HgGa2TeSe3 (#1) | r2SCAN+rVV10 | electric field gradient Vzz at Hg: -6.57 ×10²¹ V/m² | asymmetry parameter of the electric field gradient at Hg: 0.53 | magnitude of CQ(Hg): 61.5 MHz | highest nuclear quadrupole resonance frequency of mercury: 32.2 MHz
hafnium oxide (#29), Li on the Hf site (LiHf), in the growth that favours it most | r2SCAN with HSE06 band edges | E_form at the VBM (q = +2): 4.03 eV | E_form at the VBM (q = +1): 3.88 eV | E_form at the VBM (q = -1): 5.79 eV | E_form at the VBM (q = -2): 7.61 eV | E_form at the VBM (q = -3): 8.99 eV
MoTeO6 (#148), Mo antisite on the Te site (MoTe), in equilibrium with the phases into which the crystal would decompose | r2SCAN with HSE06 band edges | E_form at the VBM (q = 0): -0.08 eV
VCr3Ir12 (#123) | r2SCAN + spin-orbit coupling | local orbital moment on V for spin quantisation along the c axis: -0.019 μ_B | V orbital moment for magnetization along [110]: -0.019 μ_B
CeIrH6 (#166), Mössbauer signal from 193Ir nuclei | DFT (r2SCAN) | Ir Mössbauer ΔEQ: -0.60 mm/s | electric field gradient Vzz at Ir: -3.89 ×10²¹ V/m² | asymmetry parameter of the electric field gradient at Ir: 0.00
Y2Ni4IrGe3 (#115) | DFT (r2SCAN) | electric field gradient Vzz at Ir: -7.94 ×10²¹ V/m² | asymmetry parameter of the electric field gradient at Ir: 0.00 | magnitude of CQ(Ir): 157 MHz | highest nuclear quadrupole resonance frequency of iridium: 78.3 MHz
Rb8I4Br3 (C2/m) | r2SCAN+rVV10 shifted to the HSE06 gap | calculated absorption onset relative to the band gap: 0.21 eV | E_onset (direct absorption, α = 10/μm): 0.92 eV | coefficient of direct absorption for 589 nm light: 6.5 per μm | photovoltaic efficiency limit of a 0.5 μm film from direct optical transitions: 9.9 %
NiRh3Ir3 (P63/m) | DFT (r2SCAN) | average spin moment per Ni atom including induced moments: 0.70 μ_B | average spin moment per Rh atom including induced moments: 0.23 μ_B | average spin moment per Ir atom including induced moments: 0.25 μ_B
Mn2PaNbO8 (#1) | r2SCAN+U | separation of the two highest valence bands in the VBM spin channel: 0.01 eV
Ac3AgHg2 (#65) | DFT (r2SCAN) | electric field gradient Vzz at Hg: 1.06 ×10²¹ V/m² | asymmetry parameter of the electric field gradient at Hg: 0.38 | magnitude of CQ(Hg): 9.88 MHz | highest nuclear quadrupole resonance frequency of mercury: 5.06 MHz
CaBi2O4 (#15), O interstitial (O_i) | r2SCAN with HSE06 band edges | 0–0 transition energy for hole capture starting from charge state -2: 1.87 eV
ScHfFeIr (#216) | r2SCAN + spin-orbit coupling | MAE density: -8.11 MJ/m³ | MAE: -3.3 meV per magnetic atom
SrPtAsO6 (P312) | hybrid DFT (HSE06) | calculated band gap: 0.48 eV
L1₀-ordered AgAu, Mössbauer signal from 197Au nuclei | DFT (r2SCAN) | Au Mössbauer ΔEQ: 0.62 mm/s | electric field gradient Vzz at Au: 5.87 ×10²¹ V/m² | asymmetry parameter of the electric field gradient at Au: 0.00
Ag2FeScO4 (P-3m1) | r2SCAN + spin-orbit coupling | local orbital moment on Fe with [0.08 0.16 1] as the spin quantisation axis: 0.020 μ_B | local orbital moment on Fe with [0.50 1 −0.01] as the spin quantisation axis: 0.016 μ_B
Ba2YBiO6 (#148), at 300 K | DFT (r2SCAN) | phonon thermal conductivity in the a direction inside one 100 nm grain: 1.3 W/mK | intragrain lattice thermal conductivity along b for a grain size of 100 nm: 1.3 W/mK | intragranular κ_lat along the c axis (grain size 100 nm): 1.5 W/mK
Zr4IrSi (#124) | DFT (r2SCAN) | magnitude of CQ(Ir): 579 MHz | highest nuclear quadrupole resonance frequency of iridium: 289 MHz
Zn2SnO4 (Cmmm), Al on Zn's site, in the growth that favours it most | r2SCAN with HSE06 band edges (remark: further charges may be stable) | formation energy ΔEf with the Fermi level at the center of the bandgap: -0.77 eV
TiMn4Al3 (#123) | r2SCAN + spin-orbit coupling | local orbital moment on Ti for spin quantisation along the c axis: -0.014 μ_B | orbital magnetic moment of titanium with spins along the a axis: -0.013 μ_B
bixbyite indium oxide (#206), Cr interstitial (Cr_i) | DD-RSH-CAM | charge-state transition level (3+/4+) referenced to the VBM: 0.17 eV | charge-state transition level (3+/4+) under the CBM: 3.51 eV
AlGeO3 (P-31m), Cl on O's site | r2SCAN with HSE06 band edges (remark: further charges may be stable) | 0–0 transition energy for hole capture starting from charge state -1: 3.56 eV | dFC (hole capture, initial charge state -1): 1.11 eV | mean phonon energy Eph for capture of a hole by the -1 charge state: 60 meV | lower-bound estimate of the Huang–Rhys parameter S for hole trapping in charge state -1: 18.5 | classical barrier for nonradiative hole capture in charge state -1: 1.35 eV | photoluminescence peak energy for radiative recombination of a valence-band hole with the defect in charge state -1: 2.45 eV
pre-perovskite lead titanate (#87), Ti antisite on the Pb site (TiPb) | r2SCAN with HSE06 band edges (remark: further charges may be stable) | charge-state transition level (+/2+) under the CBM: 0.58 eV
Fr2SrV4O12 (#123), at 300 K | r2SCAN+U | phononic part of the thermal conductivity: 1.3 W/mK | lattice contribution to thermal conductivity in the isotopically pure limit: 1.3 W/mK | lattice thermal conductivity at a grain size of 100 nm: 1.2 W/mK | lattice thermal diffusivity αL: 0.79 mm²/s | heat-capacity-weighted phonon–phonon linewidth in per cent of frequency: 3.6
Y6Ir2AuTe3 (#12), Mössbauer signal from 193Ir nuclei | r2SCAN+rVV10 | Ir Mössbauer ΔEQ: 1.14 mm/s | electric field gradient Vzz at Ir: 7.38 ×10²¹ V/m² | asymmetry parameter of the electric field gradient at Ir: 0.11